Calculated properties

Q: What does r2SCAN ΔSCF on r2SCAN+rVV10 geometries give for an N atom (in C11H24N3Zr; bonded to 2 C and Zr, and to Ga of the surface) of reacted ZrCp(NMe2)3 (turned into C11H24N3Zr (with H from the slab, on Ga and O)) on amorphous InGaZnO4 with 6.9 OH per nm² (coverage 0.86 per nm²) (remark: its lab check passed, but had no case like this; one small patch, and a learned potential made the glass; the surface is metastable, as it has a lower form; other products may be lower)?
A: The core-level N 1s binding energy (from the vacuum level of the adsorbate-free surface, calibrated to one measured line) is 403.68 eV.

Task: estimate the HSE06 ΔSCF on r2SCAN+rVV10 geometries result for an N atom (bonded to 2 C and Si, and to Al of the surface) of intact adsorbed SiH3(NEt2) on amorphous Al2O3 with 7.2 OH per nm² (coverage 0.90 per nm²) (remark: its lab check passed, but had no case like this; one small patch, and a learned potential made the glass; the surface is metastable, as it has a lower form).
Answer: core-level N 1s binding energy (from the vacuum level of the adsorbate-free surface, calibrated to one measured line) 404.90 eV

Q: What does PBEsol ΔSCF on r2SCAN+rVV10 geometries give for an N atom (in C6H17N3Sn; bonded to 2 C and Sn; accepting an H bond from O; one of 3 alike) of the adsorbed product of the step O-Sn(NMe2)3* + H → O-Sn(NMe2)2(NMeCH2)* + H2 (earlier: Sn(NMe2)4 binds at O-H and loses NMe2 as HNMe2) on hydroxylated α-cristobalite SiO2(101) (single silanols, 4.9 OH/nm²) (coverage 0.61 per nm²) (remark: its lab check passed, but had no case like this; the product may have lower forms; less sure, as electrons probably drifted into a level that the hole pulls down)?
A: The core-level N 1s binding energy (from the vacuum level of the adsorbate-free surface, calibrated to one measured line) is 404.46 eV.

Q: What does r2SCAN ΔSCF on r2SCAN+rVV10 geometries give for a surface N atom (bonded to 2 H and Si, and to Hf of the adsorbate; 0.1 Å above the adsorbate-free surface's top heavy atom) beside the adsorbed product of the step N-Hf(NH2)(NEtMe)2* + NH3 → N-Hf(NH2)2(NEtMe)* + HNEtMe (earlier: Hf(NEtMe)4 binds at N-H and loses NEtMe as HNEtMe, then NH3 replaces the grafted group's NEtMe with NH2, releasing HNEtMe) on β-Si3N4(0001) (6.0 NH2/nm², 6.0 NH/nm²) (coverage 0.67 per nm²) (remark: its lab check passed, but had no case like this; the product may have lower forms)?
A: The core-level N 1s binding energy (from the vacuum level of the adsorbate-free surface, calibrated to one measured line) is 402.66 eV, the core-level N 1s binding-energy shift (relative to the substrate's own line) is 2.24 eV, the initial-state part of the N 1s shift (relative to the substrate's own line) is 1.48 eV and the final-state (screening) part of the N 1s shift (relative to the substrate's own line) is 0.76 eV.

Task: estimate the RPBE ΔSCF on r2SCAN+rVV10 geometries result for an N atom (bonded to 2 H and C) of gaseous aniline (isolated molecule).
Answer: core-level N 1s binding energy (from the vacuum level, calibrated to one measured line) 405.20 eV and core-level N 1s binding-energy shift (relative to N bonded to 3 H in gaseous NH3) -0.32 eV

Q: What does r2SCAN ΔSCF on r2SCAN+rVV10 geometries give for an N atom (bonded to 2 H, and to 2 Rh of the surface) of intact adsorbed NH2 on clean Rh(111) surface (coverage 1.01 per nm²)?
A: The core-level N 1s binding energy (from the Fermi level, calibrated to one measured line) is 398.06 eV.

Task: estimate the r2SCAN ΔSCF on r2SCAN+rVV10 geometries result for a surface N atom (bonded to H and Al, and to Hf of the adsorbate; accepting an H bond from N, donating an H bond to N; level with the adsorbate-free surface's top heavy atom) beside the adsorbed product of the step N-H* + HfCl4 → N-HfCl3* + HCl on AlN(10-10) surface with every topmost Al capped by one NH2 and every topmost N by one H (coverage 1.08 per nm²) (remark: its lab check passed, but had no case like this; the product may have lower forms).
Answer: core-level N 1s binding energy (from the vacuum level of the adsorbate-free surface, calibrated to one measured line) 400.71 eV, core-level N 1s binding-energy shift (relative to the substrate's own line) -0.16 eV, initial-state part of the N 1s shift (relative to the substrate's own line) -0.36 eV and final-state (screening) part of the N 1s shift (relative to the substrate's own line) 0.20 eV

Q: What does r2SCAN ΔSCF on r2SCAN+rVV10 geometries give for an N atom (bonded to 3 Si) of intact adsorbed trisilylamine on p(2×1)-O/Mo(110) (0.5 ML, threefold hollow) (coverage 0.89 per nm²) (remark: its lab check passed, but had no case like this; at best metastable, as a reacted form is lower)?
A: The core-level N 1s binding energy (from the Fermi level, calibrated to one measured line) is 398.12 eV.

Task: estimate the RPBE ΔSCF on r2SCAN+rVV10 geometries result for an N atom (bonded to 2 C and Si; one of 3 alike) of intact adsorbed SiH(NMe2)3 on clean Ir(111) surface (coverage 0.98 per nm²) (remark: its lab check passed, but had no case like this; at best metastable, as a reacted form is lower).
Answer: core-level N 1s binding energy (from the Fermi level, calibrated to one measured line) 398.79 eV

Q: What does HSE06 ΔSCF on r2SCAN+rVV10 geometries give for an N atom (in C6H18HfN3; bonded to 2 C and Hf) of the adsorbed product of the step Hf(NMe2)4 → Hf(NMe2)3* + NMe2* on GaN(10-10) (clean surface) (coverage 1.01 per nm²) (remark: its lab check passed, but had no case like this; the product may have lower forms)?
A: The core-level N 1s binding energy (from the vacuum level of the adsorbate-free surface, calibrated to one measured line) is 403.31 eV and the core-level N 1s binding-energy shift (relative to the substrate's own line) is 1.52 eV.

Task: estimate the RPBE ΔSCF on r2SCAN+rVV10 geometries result for bare ZrN(100) (remark: its lab check passed, but had no case like this).
Answer: core-level N 1s binding energy (interior line, in the bulk, from the Fermi level, calibrated to one measured line) 397.29 eV

Q: What does HSE06 ΔSCF on r2SCAN+rVV10 geometries give for an N atom (in C4H13N2Si; bonded to 2 C and Si) of reacted SiH(NMe2)3 (split into C4H13N2Si (on Si) and C2H6N (on Si)) on bare Si(100), with buckled dimers (p(2×2)) (coverage 0.85 per nm²) (remark: its lab check passed, but had no case like this; other products may be lower)?
A: The core-level N 1s binding energy (from the vacuum level of the adsorbate-free surface, calibrated to one measured line) is 404.22 eV.

Task: estimate the PBEsol ΔSCF on r2SCAN+rVV10 geometries result for an N atom (bonded to 2 C and Zr; one of 3 alike) of intact adsorbed Zr(NMe2)4 on H/Ru(0001) (1 ML, fcc hollow) (coverage 0.99 per nm²) (remark: its lab check passed, but had no case like this; partly dissociated, with a bond stretched by over 18%; a bond of the surface opens; the hole is probably overscreened in this small cell; a charge-transfer final state, so the main line may lie higher).
Answer: core-level N 1s binding energy (from the Fermi level, calibrated to one measured line) 397.73 eV

Q: What does PBEsol ΔSCF on r2SCAN+rVV10 geometries give for an N atom (in C6H18HfN3; bonded to 2 C and Hf; N-C 1.45 to 1.47 Å, N-Hf 2.07 Å) of the adsorbed product of the step Hf(NMe2)4 → Hf(NMe2)3* + NMe2* on bare (110)-oriented surface of rutile-structured TiO2 (coverage 0.87 per nm²) (remark: its lab check passed, but had no case like this; the product may have lower forms)?
A: The core-level N 1s binding energy (from the vacuum level of the adsorbate-free surface, calibrated to one measured line) is 403.71 eV.

Q: What does PBEsol ΔSCF on r2SCAN+rVV10 geometries give for an N atom (bonded to 2 C and Hf; one of 2 alike) of intact adsorbed Hf(NMe2)4 on a-HfO2 (6.7 OH/nm²) (coverage 0.84 per nm²) (remark: its lab check passed, but had no case like this; one small patch, and a learned potential made the glass; at best metastable, as a reacted form is lower; a bond of the surface opens)?
A: The core-level N 1s binding energy (from the vacuum level of the adsorbate-free surface, calibrated to one measured line) is 402.34 eV.

Q: What does RPBE ΔSCF on r2SCAN+rVV10 geometries give for bare TiN(111), ending in Ti (remark: its lab check passed, but had no case like this)?
A: The core-level N 1s binding energy (interior line, in the bulk, from the Fermi level, calibrated to one measured line) is 397.22 eV.

Q: What does RPBE ΔSCF on r2SCAN+rVV10 geometries give for an N atom (bonded to 2 C and Hf; one of 2 alike) of intact adsorbed Hf(NMe2)4 on NiAl(110) (clean surface) (coverage 1.08 per nm²) (remark: its lab check passed, but had no case like this; the hole is probably overscreened in this small cell)?
A: The core-level N 1s binding energy (from the Fermi level, calibrated to one measured line) is 398.15 eV.

Q: What does r2SCAN ΔSCF on HSE06 geometries give for the mean line of the regular N atoms inside the Al0.25Ga0.75N in a stack of slab of Al0.25Ga0.75N with SiO2-covered polar faces (remark: one small model of the interface)?
A: The core-level N 1s binding energy (from the valence band maximum of Al0.25Ga0.75N, calibrated to one measured line) is 395.46 eV.

Q: What does r2SCAN ΔSCF on r2SCAN+rVV10 geometries give for an N atom (bonded to C and N, and to W of the surface) of intact adsorbed 1,2,4-triazole on clean W(110) surface (coverage 0.88 per nm²) (remark: its lab check passed, but had no case like this)?
A: The core-level N 1s binding energy (from the Fermi level, calibrated to one measured line) is 398.74 eV.

Task: estimate the r2SCAN ΔSCF on r2SCAN+rVV10 geometries result for bare tetragonal W2N(001), of the β-Mo2N type (remark: its lab check passed, but had no case like this; the surface is metastable, as it has a lower form).
Answer: core-level N 1s binding energy (interior line, in the bulk, from the Fermi level, calibrated to one measured line) 398.43 eV

Q: What does LAK ΔSCF on r2SCAN geometries give for an N atom (bonded to 6 Ti at 2.10 to 2.12 Å; 4.3 Å into the electrode from the electrode's outer plane) in a stack of amorphous Al2O3 between TiN(001) electrodes with 5.2 more O per nm² (remark: atoms' shifts narrowly missed their lab check; one small model of the interface; the stack has a lower, rebuilt form)?
A: The core-level N 1s binding energy (from the Fermi level, calibrated to one measured line) is 397.24 eV and the core-level N 1s binding-energy shift (relative to the mean line inside the electrode) is 0.00 eV.

Q: What does PBEsol ΔSCF on r2SCAN+rVV10 geometries give for an N atom (bonded to 2 C and Ta, and to Ru of the surface; one of 2 alike) of intact adsorbed Ta(NMe2)5 on bare RuAl(110) (coverage 1.00 per nm²) (remark: its lab check passed, but had no case like this; at best metastable, as a reacted form is lower)?
A: The core-level N 1s binding energy (from the Fermi level, calibrated to one measured line) is 398.71 eV.

Q: What does r2SCAN ΔSCF give for an N atom (bonded to 5 Ti at 2.04 to 2.15 Å; 3.5 Å from the defect's centre; in the electrode's outer plane) at Si on Hf's site (3.1 Å into the amorphous HfO2 from the electrode's outer plane) in a stack of amorphous HfO2 capacitor with TiN(001) electrodes and 5.2 excess O atoms per nm² (remark: atoms' shifts narrowly missed their lab check; one small model of the interface; the stack has a lower, rebuilt form)?
A: The core-level N 1s binding energy (from the Fermi level, calibrated to one measured line) is 396.37 eV and the core-level N 1s binding-energy shift (relative to the mean line inside the electrode without the defect) is -0.92 eV.